First-principles data

Formula & Space group & Method & Magnetisation [T] & Spin polarisation at Fermi level [%] \\
\hline
Fe6Zn2C & P4/mmm & r2SCAN & 1.67 & -40 \\